crystal, space group, theory, remark, mixing energy relative to VPt3 and TaPt3 in the I4/mmm structure [meV/atom]
TaVPt6, Cmmm, AM05, doubtful: it includes the strain energy of another functional's geometry, 5.046